{"formula": "Ba2Ca3Pt4", "sg": "P2_1/c, monoclinic", "xc": "r2SCAN", "ωp [eV]": 1.94, "RMS Fermi velocity [×10⁵ m/s]": 3.21, "product of resistivity and mean free path [×10⁻¹⁶ Ω m²]": 45.8, "smallest principal plasma frequency [eV]": 1.79, "Drude plasma energy (maximum over directions) [eV]": 2.16, "product of bulk resistivity and mean free path (ρ0λ) along the optimal axis [×10⁻¹⁶ Ω m²]": 37.8}